DFT results

PET-OMat-S (machine-learned potential) run on GdAuCu₄ (space group F4̄3m), neutral copper-on-gold antisite defect (Cu_Au), 24-atom cell, chemical potentials of the pure elements finished: formation energy = 1.0 eV